Compound  Symmetry  Theory  Theoretical electronic band gap [eV]
SiSe  Cmc21, orthorhombic  r2SCAN+rVV10  0.61